DFT results

formula	space group	case	theory	remark	result
SrAl4O7	C2/c	P substituting for O (site 4 of 4), 1 in 14	r2SCAN+rVV10	-	net spin moment of the cell 1 μB; largest spin moment on one atom 0.398 μB
Hf4ZrSe8Te2	Cm	free-standing 2D crystal, 2 layers	rVV10	-	density of states within about 0.2 eV of the Fermi level 0.149 states/eV per atom
Hf4PtS10	C2/m	sheet, 1 layer	rVV10	-	electron affinity 5.21 eV
CoTi2Ge2	P4/mbm	(100) surface, 12.1 Å film	r2SCAN	-	density of states within about 0.2 eV of the Fermi level 0.539 states/eV per atom
La2STe2	Cmc21	(100) face, 9.0 Å film	PBEsol	-	ionization energy 4.36 eV
Ga5AlN2As4	Cm	Ge_As center (site 4 of 4), 1 in 12	r2SCAN	-	lattice constant a 16.11 Å; lattice constant b 3.693 Å; lattice constant c 7.595 Å; mean distance from the doped site to its 4 nearest neighbours 2.396 Å; change in volume per atom -0.073 %
SiN2	Pa-3	Sb substituting for Si, 1 in 8	HSE06	-	calculated widest gap near the Fermi level 3.163 eV; calculated gap between filled and empty levels 0.836 eV; net spin moment of the cell 1 μB; largest spin moment on one atom 0.296 μB
Mg2Zn2S3Te	Cm	-	HSE06	-	calculated band gap 2.20 eV
Zr2MnRh	-	(110) film, about 11 Å thick	r2SCAN	-	net moment 0.45 μB/atom
D019 Co3Pt	-	(0001) face, 4.1 Å film	r2SCAN+rVV10	-	surface energy 2.41 J/m2
B11 TiAg	P4/nmm	(101) surface, 5.4 Å film	rMS-RPBEl	doubtful: it includes the strain energy of another functional's geometry	surface energy 1.58 J/m2
Ag4CuZn5	P4/mmm	(101) face, 11.5 Å film	HSE06	-	density of states within about 0.2 eV of the Fermi level 0.221 states/eV per atom
Sr5Se4Te	I4/m	(001) face, 12.6 Å film	BEEF-vdW	doubtful: it includes the strain energy of another functional's geometry	surface energy 0.38 J/m2
Ti6Co5Cu	Immm	(001) face, 18.8 Å film	EAM (force field)	-	surface energy 1.71 J/m2
V13Mo3	Amm2	neutral Va_Mo center (next to 3 Mo and 11 V), 32-atom cell	SCAN+rVV10	-	density of states within about 0.4 eV of the Fermi level 1.295 states/eV per atom
Rb4GeO4	P-1	-	MS2	doubtful: it includes the strain energy of another functional's geometry	energy of formation -1.62 eV/atom
Sc5Co4Pd	P4/mmm	-	MACE-MPA-0 (machine-learned potential)	-	bulk modulus 119 GPa
BaLaTi2O5	P4/mmm	K substituting for Ba, 1 in 4	HSE06	-	density of states within about 0.4 eV of the Fermi level 0.263 states/eV per atom
Ca3Rh8In	Cm	neutral Ca-on-Rh antisite (site 4 of 4), 36-atom cell	PBEsol	-	density of states within about 0.4 eV of the Fermi level 0.918 states/eV per atom
Ni2AuIn2	P4/mbm	-	MACE-MPA-0 (machine-learned potential)	-	energy of formation -0.11 eV/atom
HfTi7C2N2	Pmm2	neutral Ti vacancy (site 2 of 5), 36-atom cell, from the pure elements	PET-OMat-S (machine-learned potential)	-	defect formation energy 3.74 eV
CuC4N2H4Cl2	C2/m	free-standing 2D crystal, 2 layers	HISS	-	mean electron mass 4.27 m_e
Mg2BrI3	Pm	neutral I vacancy (site 1 of 3), 24-atom cell	HSE06+D3(BJ)	-	calculated widest gap near the Fermi level 2.195 eV; calculated gap between filled and empty levels 1.252 eV; net spin moment of the cell 1 μB; largest spin moment on one atom 0.043 μB
HfZr2TiS4O4	C2	-	HSE06	-	mean distance from S to its 3 nearest neighbours 2.564 Å
Mn6BGe2	P-62m	-	r2SCAN	-	density of states within about 0.4 eV of the Fermi level 0.479 states/eV per atom; spin polarisation near the Fermi level -34.36 %; largest spin moment on one atom 3.402 μB
Ca2Cu3	P-3m1	(10-10) face, 10.6 Å film	HSE06	doubtful	density of states within about 0.2 eV of the Fermi level 0.471 states/eV per atom
Ni3C	P6322	(11-20) surface, 11.3 Å film	PBEsol	-	surface energy 2.61 J/m2
Hg3Zn3S4Te2	Cm	-	PBEsol	-	energy of formation -0.35 eV/atom
Pt2Te2Se3S5	P1	-	optB88-vdW	doubtful: it includes the strain energy of another functional's geometry	energy of mixing from PtTeSe4 and PtTeS4 in the C2/m structure 0.359 meV/atom
SrB2C2	P4/mbm	(100) face, 8.1 Å film	HSEsol+SOC	-	calculated smallest direct gap 2.234 eV
RaTe	Fm-3m	-	SCAN+rVV10	-	calculated band gap 2.14 eV
TaCoSi	Pnma	Al substituting for Si, 1 in 8	PBEsol	-	density of states within about 0.4 eV of the Fermi level 0.517 states/eV per atom